[HSE] orthorhombic PbCsBr3(010) [Pnma], 6.8 Å thick: calculated electronic band gap = 4.38 eV
[GGA-PBEsol] TaWMo [I4mm], neutral Mo-on-W antisite, 27-atom cell: density of electronic states g(E) within roughly 0.4 eV on either side of the Fermi level = 0.433 states/eV per atom
[DFT-LDA] InNi2ZrAl [Cmmm] (remark: doubtful: the average over energy may be far from the value at the Fermi level itself, and can even change the other way): density of electronic states g(E) within roughly 0.4 eV on either side of the Fermi level = 0.597 states/eV per atom
[PET-OMat-S+D3(BJ) (machine-learned potential)] MoSTe [P63mc], sheet, 2 layers: cleavage energy E_cl = 0.66 J/m^2
[PBE+D3(BJ)] TeSeO6 [P21/c] (remark: doubtful: it includes the strain energy of another functional's geometry): mixing enthalpy with respect to Pnma TeO3 and Pnma SeO3 = -5.073 meV/atom
[GGA-PBEsol] In2PtSr(001) [Cmcm], 12.0 Å thick (remark: doubtful): density of electronic states g(E) within roughly 0.2 eV on either side of the Fermi level = 0.554 states/eV per atom
[PBE+D3(BJ)] LiAgI2O6 [P3]: directionally averaged hole effective mass (harmonic mean) = 1.755 m0
[r²SCAN] AlLuO3 [R3c]: m_e* = 0.41 m0
[RPBE] Li4NH [I41/a], (110) surface, 8.5 Å film: ionization energy = 3.13 eV
[GGA-PBE] CoZrH3 [Cmcm]: density of electronic states g(E) within roughly 0.2 eV on either side of the Fermi level = 0.492 states/eV per atom
[GGA-PBE] Nb2ScYSe12, freestanding sheet (remark: doubtful): WF = 5.47 eV
[PET-OMAD-S+D3(BJ) (machine-learned potential)] 4H-SnS2 [P63mc]: enthalpy of formation = -0.60 eV atom⁻¹ [lab value: SnS2 (P-3m1): formation enthalpy -36.7 kcal/mol, or -0.53 eV/atom (298 K)]